First-principles data

Within HISS, tetragonal francium sodium tantalum oxide FrNa2TaO4 [I-42m] (remark: doubtful) is found to have a hole effective mass m_h* harmonically averaged over directions of 1.577 m0.
Within DFT (PBEsol), trigonal rubidium sodium zinc phosphide RbNaZn2P2 [P-3m1] is found to have a hole effective mass m_h* harmonically averaged over directions of 0.191 m0, a Voigt–Reuss–Hill shear modulus of 29.08 GPa, a Young's modulus (Voigt–Reuss–Hill average) of 70.92 GPa, a second-order elastic constant C11 of 131.7 GPa and a second-order elastic constant C12 of 38.57 GPa.
Within TM, tetragonal Ag2RbH2F [I4/mmm] is found to have a hole effective mass m_h* harmonically averaged over directions of 0.195 m0.
Within HLE17, RbK2TeF [P4/mmm] is found to have a hole effective mass m_h* harmonically averaged over directions of 0.991 m0.